Simulation summary

HgCd2S3 (Cmc21, orthorhombic), temperature: 300, bands: hse06, carriers: holes, doping: 19
functional: r2SCAN's bands fitted to HSE06's (with spin-orbit coupling)
band gap used in the calculation (HSE06 with spin-orbit coupling): 1.60 eV

Mg3SeS2 (P-3m1, trigonal), temperature: 900, bands: hse06, carriers: holes, doping: 19
functional: r2SCAN's bands fitted to HSE06's (with spin-orbit coupling)
band gap used in the calculation (HSE06 with spin-orbit coupling): 2.81 eV

Bi3ScS6 (P21/m, monoclinic), temperature: 900, bands: hse06, carriers: holes, doping: 19
functional: r2SCAN's bands fitted to HSE06's (with spin-orbit coupling)
band gap used in the calculation (HSE06 with spin-orbit coupling): 1.54 eV

CsBe4P3 (P4/mmm)
functional: r2SCAN's bands fitted to HSE06's (with spin-orbit coupling)
band gap used in the calculation (HSE06 with spin-orbit coupling): 1.39 eV